{"formula": "PaOs3", "sg": "#221", "xc": "r2SCAN+rVV10", "shear modulus [GPa]": 119, "Young's modulus [GPa]": 314}
{"formula": "InAsTe3", "sg": "#160", "case": "elements: metals", "xc": "r2SCAN+rVV10", "energy of the cheapest swap of two unlike atoms [eV]": -0.40}
{"formula": "TcRhAl2", "sg": "#225", "xc": "r2SCAN", "volume [Å³ per atom]": 14}
{"formula": "LaLuTa2(PO4)4(SO4)2", "sg": "#1", "xc": "HSE06", "calculated least direct gap [eV]": 4.80, "calculated band gap with spin-orbit coupling [eV]": 4.75, "density [g/cm³]": 3.91, "energy above competing phases [meV/atom]": 53}